Computed values

rev-vdW-DF2 predicts that the dissociation of Si$_{3}$H$_{8}$* into SiH$_{3}$SiH$_{2}$SiH$_{2}$* and H* on the Si-terminated Mo$_{3}$Si(110) surface precovered with 8.9 Si atoms/nm² (simulation cell of 1.35 nm² in the surface plane) (remark: this method missed its lab check on clean surfaces' barriers; it binds differently on the clean surface) has a transition-state energy relative to that on the clean surface, both referenced to the gas phase of 1.80 eV.

optB88-vdW//rev-vdW-DF2 predicts that the reaction Mo((CH3)3CN)2(N(CH3)2)2* → Mo(CH3C(CH2)(CH3)N)((CH3)3CN)(N(CH3)2)2* + H* on Si-terminated tetragonal MoSi2(112) precovered with 4.8 H per nm² (1.65 nm² cell) (remark: the same calculation in rev-vdW-DF2 missed its lab check on clean surfaces' barriers; it binds differently on the clean surface) has a transition-state energy relative to that on the clean surface, both referenced to the gas phase of 0.16 eV.